- unsaturated bond on a C atom bonded to three Si atoms, close to the interface of SiO2 on 4H-SiC(11-20), 0.8 Å into the 4H-SiC from interface 1, total charge 0, reaction: C• + H2 → C-H + H: r2SCAN meta-GGA (remark: one path at one site in one model; the same calculation in HSE06 missed its lab check) energy of the initial state relative to the neutral dangling bond alone and H2 in the gas 0.21 eV, energy of the transition state relative to the neutral dangling bond alone and H2 in the gas 0.56 eV, energy of the final state relative to the neutral dangling bond alone and H2 in the gas 0.20 eV, reaction energy from separated reactants to separated products 0.26 eV
- a Si dangling bond (backed by two Si and one O) near the interface of SiO2 on Si(001) under 1.5% biaxial tension, 0.7 Å into the Si from interface 2, total charge 0, reaction: Si• + H2 → Si-H + H: HSE06 hybrid DFT (remark: one path at one site in one model; the released atom ends up bonded, not free; this method missed its lab check) energy of the initial state relative to the neutral dangling bond alone and H2 in the gas 0.56 eV, energy of the transition state relative to the neutral dangling bond alone and H2 in the gas 1.08 eV, reaction energy from separated reactants to separated products 1.17 eV